Computed values

Q: What does r2SCAN give for the (11-20) surface of Cd2ZnSSe2 (space group P3m1) (4.1 Å film)?
A: The specific surface energy is 0.32 J/m².

Q: What does HSE06 give for KMg2Cd2As3 (space group R-3m, rhombohedral)?
A: The calculated lowest direct band-gap energy E_dir is 0.808 eV.

Q: What does r2SCAN+rVV10 give for a (10-10)-oriented surface of Y3NiIn2Ga3 (space group P-62m, hexagonal) (12.3-Å-thick slab)?
A: The workfunction is 3.62 eV.

Q: What does r2SCAN give for CaLaPtSi (space group Pm)?
A: The aggregate compressional wave velocity VP is 3.854 km s⁻¹, the transverse sound velocity vt of the polycrystalline aggregate is 1.863 km s⁻¹ and the Debye characteristic temperature from elastic data is 212.9 K.

Q: What does r2SCAN give for Zn substituting for Al (next to 6 Al, 3 Cu and 3 Ti) in Ti2CuAl (space group P3m1) (1 in 8)?
A: The energy of substitution is 0.43 eV.

Q: What does HSE06 give for SrPbPt2F12 (space group R-3m, rhombohedral)?
A: The volume is 13.8 A^3/atom.

Task: estimate the HSE12s result for a (110)-oriented surface of CuPtSb (space group Cmce, orthorhombic) (9.8-Å-thick slab) (remark: doubtful: it includes the strain energy of another functional's geometry).
Answer: specific surface energy 0.97 J/m²

Q: What does PBEsol give for a substitutional Cu impurity at the Ga site (Cu_Ga) in hexagonal InGaO3 (space group P63/mmc, hexagonal) (1/6 substitution) (remark: doubtful: two programs disagree under PBEsol)?
A: The energy of substitution is 4.11 eV.

Q: What does r2SCAN give for Ge5Sb3 (space group Pm-3m, cubic) (remark: doubtful: the cell and its end members may not have kept one structure)?
A: The enthalpy of mixing ΔH_mix with respect to pure R-3m antimony and R-3m germanium is 42.87 meV/atom.

Task: estimate the optB88-vdW result for Hf2TiNi4Si4 (space group Immm, orthorhombic).
Answer: density of states within about 0.4 eV of the Fermi energy 0.426 states/eV per atom

Task: estimate the SOGGA result for neutral Se on the Pd site (Se_Pd) in Ba4PdSeI2 (space group P2/m, monoclinic) (32-atom simulation cell, with respect to the elemental phases) (remark: doubtful: it includes the strain energy of another functional's geometry).
Answer: defect formation energy -3.33 eV

Q: What does r2SCAN give for Y2PdGa (space group P4/mmm)?
A: The unit cell dimension a is 3.530 Å, the length of lattice vector c is 7.099 Å, the theoretical density is 6.643 g/cm³, the average nearest-neighbor distance ⟨dNN⟩ is 3.048 Å and the minimum interatomic distance is 3.033 Å.

Q: What does PBEsol give for the neutral Bi self-interstitial (Bi_i) in NaLi2BiBr6 (space group R3, rhombohedral) (40-atom simulation cell, with respect to the elemental phases)?
A: The defect formation energy is 2.30 eV.

Task: estimate the r2SCAN+SOC result for ZrPtPdIn (space group F-43m, cubic) (remark: doubtful: it includes the strain energy of another functional's geometry).
Answer: formation enthalpy -0.85 eV atom⁻¹

Q: What does HSE06 give for Ni3PtO8 (space group P-3m1, trigonal) (remark: doubtful)?
A: The hole effective mass (harmonic mean over directions) is 1.816 mₑ.

Task: estimate the HSE06 result for a (110)-oriented surface of Zr5Zn (space group P4/mmm, tetragonal) (4.5-Å-thick slab) (remark: doubtful: it includes the strain energy of another functional's geometry).
Answer: specific surface energy 1.50 J/m²